Simulation summary

Mg2ZnO3 (space group Ama2), (010) surface, 4.0 Å film by HISS -> computed minimum direct band gap 4.385 eV